{"compound": "Bi2Ti6N (0001) surface", "space_group": "P-3m1, trigonal", "system": "14.4 Å film", "method": "HISS", "theoretical bandgap energy [eV]": 0.00}
{"compound": "Ni3BaP2 (100) surface", "space_group": "C2/m, monoclinic", "system": "19.8 Å film", "method": "MS-B86bl", "DOS near EF (about ±0.2 eV) [states/eV per atom]": 0.703}
{"compound": "CuLa4Mg (110) surface", "space_group": "P4/mmm, tetragonal", "system": "10.4 Å film", "method": "DFT (PBEsol)", "DOS near EF (about ±0.2 eV) [states/eV per atom]": 1.402}
{"compound": "RhCuAl2", "space_group": "Cmme", "method": "DFT (PBEsol)", "mean atomic volume [Å^3/atom]": 13.1}
{"compound": "Ir4Sc2Mg2B (101) surface", "space_group": "I4/mmm, tetragonal", "system": "9.4 Å film", "method": "optB88-vdW", "DOS near EF (about ±0.2 eV) [states/eV per atom]": 0.388}
{"compound": "Hf4Ta4TeSe3", "space_group": "I4mm", "method": "r2SCAN+SOC", "DOS near EF (about ±0.4 eV) [states/eV per atom]": 0.552}
{"compound": "PdVTe4", "space_group": "Cm, monoclinic", "system": "atomically thin sheet, 1 layer", "method": "r2SCAN+D3(BJ)", "magnetization M [μB per atom]": 0.19}
{"compound": "Ga6RhY2", "space_group": "P-3, trigonal", "system": "neutral N interstitial, 27-atom cell", "method": "r2SCAN meta-GGA", "DOS near EF (about ±0.4 eV) [states/eV per atom]": 0.392}